[MACE-MPA-0 (machine-learned potential)] cubic Laves phase LaNi2, +1.5% (111) biaxial strain (remark: without LO-TO splitting): top optical phonon = 190 cm⁻¹
[r²SCAN] Sr2RhO4 (I4/mmm): density of states within about 0.2 eV of the Fermi level = 0.298 states/eV per atom, spin polarisation near the Fermi level = -86.23 %, largest spin moment on one atom = 0.702 μB
[r²SCAN] K2TiF6 (P-3m1), shear strain of +4.5% between the [11-20] and [1-100] directions: computed smallest direct gap = 5.468 eV
[GGA-PBEsol] MnZrO3 (R-3): net moment = 0.00 μB per atom
[GGA-PBEsol] In2GeHfO7 (Cm), +1.5% biaxial strain in the (001) plane: computed smallest direct gap = 2.404 eV
[PET-OMat-S (machine-learned potential)] MgCd2ZnSe4 (P1): volume = 27.5 Å³ per atom
[GGA-PBE] SiC7 (P-43m), +1% biaxial strain in the (001) plane: volume = 7.0 Å³ per atom
[PBE+U] Ba2SrNi2O5 (Immm): lattice constant a = 3.629 Å, lattice constant b = 4.207 Å, lattice constant c = 21.09 Å
[GW (G₀W₀@PBE)] ScInN2 (P3m1), -3% equibiaxial strain in (0001), other strain components zero: computed band gap = 2.39 eV
[PBE+D3(BJ)] Ga2TeSe (P-6m2), -1% (0001) biaxial strain: hole mass (harmonic mean over directions) = 0.135 m_e, energy relative to the unstrained cell = 1.847 meV/atom, mean in-plane stress, positive in tension = -1.000 GPa
[PET-OMat-S (machine-learned potential)] ScAlN2 (P3m1): volume = 12.6 Å³ per atom
[rev-vdW-DF2] Sc2Ge2Te5 (P-3m1), +1.5% equibiaxial strain in (0001), other strain components zero: energy relative to the unstrained cell = 3.559 meV/atom, mean in-plane stress, positive in tension = 1.346 GPa
[GGA-PBE] In3GaO6 (R3), -2.4% (0001) biaxial strain: mean electron mass = 0.17 electron masses
[r2SCAN+D3(BJ)] HfZr2S3Se3 (P3m1), [11-20] axis strained by -4.5%, remaining dimensions unchanged: mean distance to the nearest neighbour = 2.567 Å, shortest distance from Zr to its first shell of neighbours = 2.532 Å, longest distance from Zr to its first shell of neighbours = 2.698 Å
[GGA-PBEsol] Sr2ScTaO6 (Amm2), shear strain of +3.6% between the [001] and [100] directions (remark: doubtful): hole mass (harmonic mean over directions) = 1.528 m_e
[GGA-PBE] Sc2GeSiO7 (Cm), external pressure of 12 GPa: longest distance from O to its first shell of neighbours = 1.765 Å, change in volume = -8.011 %